Computed values

gaseous SnO2⁻, doublet, anion of: tin dioxide
functional: ωB97X-D3(BJ)
center-to-ligand Sn-O separation: 1.883 Å
O-Sn-O bond angle: 128 °

Se-doped GaN (P63mc, 6.25% of N sites substituted, 2.7×10²¹ cm⁻³), non-SOC calculation, ordered array of neutral impurities, host at its undoped r2SCAN lattice constants
functional: LAK on r²SCAN geometries
remark: not checked against measurements; its carriers are neither clearly free nor bound
doping-induced shift of the lowest sublevel of the split valence band edge: -0.359 eV
spectral weight of the lowest sublevel of the split valence band edge: 34 %
doping shift ΔEv of the second-lowest-energy component of the split VB edge: 0.234 eV
Bloch spectral weight of the second level of the split VBM in order of increasing energy: 60 %

OH/H-terminated Ge(100)-(2×1) (one of each per dimer, all OH on the same side of the dimer row), band of the twist of CH2 bonded to C and N (mixed with the wag of CH2 bonded to C and N; the higher in wavenumber of 2 such; one mode per cell) at the reacting site after the step O-H* + Hf(NEtMe)4 → O-Hf(NEtMe)3* + HNEtMe, slab model with a cell area of 1.3 nm²
functional: PBEsol
remark: not checked against measurements; the product may have lower forms; rough, from few k-points
infrared intensity per cell, sum of the two in-plane polarizations: 2.1 km/mol

pseudomorphically strained Ta thin film on an adsorbate-free TiC(100) substrate
functional: PBEsol
remark: the same calculation in r2SCAN+rVV10 missed its lab check on wetting
formation energy per atom of monolayer 1 relative to the unstrained bulk metal (negative = wetting): 0.78 eV
ΔEf (ML 2) per atom vs. unstrained bulk metal: 0.22 eV
ΔEf (ML 3) per atom vs. unstrained bulk metal: 0.00 eV
difference in surface energy between the 1 ML-covered and clean substrate, film atoms referenced to the bulk metal: 1.33 J/m2
Eb per atom at 1 ML vs. free atoms (positive = bound): 8.16 eV

cubic Li2IrIn in F-43m
functional: PBEsol + Boltzmann transport with electron-phonon scattering
remark: the same calculation in r2SCAN missed its lab check
ρph(295 K): 7.39 uOhm cm
phonon-limited electron mean free path at 295 K, calculated as ρλ divided by the phonon-limited resistivity: 15.3 nm

c-Si, Ni substitutional, net magnetization 1 μB (q = +1), 0 μB (q = 0)
functional: DD-r²SCAN
remark: the spin is unsure; a lower electronic state was found; from an extrapolated curve; such barriers missed their lab check, and real ones can be far lower
electron capture barrier Eb (classical, CCD, initial charge state q = +1): 1.99 eV
classical hole capture barrier at charge 0 from the configuration coordinate diagram: 0.01 eV

monoclinic HfO2 in P21/c, vacancy of O, on the O site with 4 Hf neighbours at a mean 2.20 Å, net spin 1 μB at charge +1 and 0 μB at charge 0, in a metastable form at charge +1
functional: HSE06
remark: such barriers missed their lab check, and real ones can be far lower
electron capture barrier Eb (classical, CCD, initial charge state q = +1): 0.29 eV
Eb (Marcus), electron capture, q = +1: 0.27 eV

AlN, layered hexagonal, buckling suppressed by constraint, In dopant on 25% of cation sites, no applied stress, one SQS realization with cell contents Al36In12N48
functional: HSE06 on r²SCAN+rVV10 geometries
remark: not checked against measurements
energy above the wurtzite phase: 333.4 meV per formula unit

the reaction Al(CH3)3* + RuCl2(CO)3* → Al(CH3)3Cl* + RuCl(CO)3* on Al-terminated RuAl(100)
functional: optB88-vdW//rev-vdW-DF2
remark: this method puts whole depositions too far uphill; an adsorbate has partly split
reaction energy for separately adsorbed reactants and products: -0.56 eV

isolated system of one neutral barium atom and one neutral thallium atom, spin-polarized (unrestricted), lowest state found
functional: scalar-relativistic Hartree-Fock
remark: unlike r2SCAN's
net number of unpaired electrons at 0.7 Å: 7
net number of unpaired electrons at 0.8 Å: 5
net number of unpaired electrons at 1 Å: 3
net number of unpaired electrons at 1.8 Å: 3
net number of unpaired electrons at 2 Å: 3

the Al-terminated θ-CuAl2(110) / 1 atomic plane of rock-salt TiN(001) / Al-terminated θ-CuAl2(110) junction, listed from the bottom up, matched at 5:12:5 surface cells, strained by up to 2.8%, each crystal's close-packed rows turned from the last one's by 16° then 16°
functional: r²SCAN + Landauer transport
remark: this method missed its lab check on sharp joins of pure metals; an idealized interface
areal resistance: 1.94 fΩ m²
average reflection probability R: 63.3 %
specific Landauer conductance (per unit area): 0.3273 ×10¹⁵ S/m²

Ta(HF)(NH)F4 adsorbed on N-terminated ε-TaN(10-11)
functional: rev-vdW-DF2
remark: a bond is so stretched that an adsorbate may be little more than its pieces; some starts fell apart, so it may be short-lived
shortest Ta–N bond length between adsorbate and surface: 2.08 Å
minimum Ta-Ta bond length between adsorbate and surface: 3.00 Å
shortest F–Ta bond length between adsorbate and surface: 2.05 Å
shortest N–Ta bond length between adsorbate and surface: 2.12 Å
adsorbate F–H bond length: 0.95 Å
longest tantalum-fluorine bond length in the adsorbate: 2.16 Å

m-ZrO2, Ge on the Zr site, net magnetization 1 μB (q = +1), 0 μB (q = 0)
functional: HISS
remark: such values missed their lab check
Eem^vert (e⁻ capture, initial q = +1): 3.64 eV

Cu_6/ML-WSe2 (ML = monolayer), unreacted with the surface
functional: PBEsol
remark: the same calculation in r2SCAN+rVV10 missed its lab check
energy of the heaped or upright form less the flat-lying form: -0.24 eV

NiSi2, (335) surface, CaF2 type, unreconstructed, vicinal of (111), intact Si-Ni-Si terrace layer, 2nd lowest-energy edge (PBEsol, midpoint μ), min. CN = 5 at Si, ΔN_Si = +1 per period vs. bulk + terraces
functional: r²SCAN+rVV10 on rescaled PBEsol geometries
remark: not checked against measurements
WF: 4.76 eV

a-In–Ga–Zn–O with cation ratio In:Ga:Zn = 4:1:1, O atom (bonded to 2 In and 1 Ga at 1.85 to 2.09 Å), quenched, defect-free, sample ID 4
functional: r2SCAN
remark: such values missed their lab check; a learned potential made the glass
¹⁷O quadrupole coupling C_Q (eQV_zz/h): 5.93 MHz
EFG asymmetry parameter η: 0.22